Simulation summary

ordered In0.5Al1.5O3 [#146] was studied in GW (G0W0 from PBEsol), where its calculated direct gap E_g,dir equals 5.636 eV.
Within DFT-PBEsol, Co2Si [#194] is found to have a mass density of 7.862 g/cm³, an average nearest-neighbour interatomic distance of 2.283 angstrom, a length of lattice vector a of 3.843 angstrom, a c lattice constant of 4.821 angstrom and a mean distance between the Co site and its first-shell neighbors of 2.470 angstrom. Experimentally, Co2Si (orthorhombic, Pnma) has a density of 7.43 g/cm³.
Within DFT-PBE, AlLaO3 [#140] (+1% uniaxial strain parallel to [001]) is found to have a strain averaged over the two transverse directions of -0.285 %.
Within revPBE, Cr2ZnO4 [#141] is found to have a maximum local spin moment of 2.376 μB.
Within DFT-HSE06, CdLi2SiTe4 [#82] (strained +6.75% in shear between [100] and [001]) (remark: doubtful: it includes the strain energy of another functional's geometry) is found to have a ΔE vs. the undeformed cell of 7.710 meV atom⁻¹.
Within GFN1-xTB (tight binding), CuPt-ordered GaP0.5As0.5 (+0.75% (11-20) biaxial strain) is found to have a lowest zone-centre optic mode frequency (negative when imaginary) of 59.72 1/cm.
Within HSE06@PBE, ordered Ga0.5Al0.5Sb [#115] is found to have a calculated E_g of 1.1 eV.
NiCo2S4 [Fd-3m] (+1.6% uniaxial strain along [110]) was studied in DFT-PBE, where its average DOS within approximately ±0.4 eV of the Fermi level equals 0.541 states/eV per atom.
ZrTiN2 [C2/m] was studied in LAK (remark: doubtful: it includes the strain energy of another functional's geometry), where its formation energy equals -1.8 eV per atom.
Within DFT-PBE, Ta3CuO8 [#59] (remark: doubtful) is found to have a harmonic mean of the directional hole effective masses of 5.627 m_0.
Within GFN1-xTB (tight binding), ordered Sn0.3Ge0.3Si0.4 [#44] (+1.5% (001) biaxial strain) is found to have a V/N of 26 A^3/atom.
CuSbTe2 [#115] was studied in PBE+D3(BJ), where its calculated E_g equals 0.0 eV.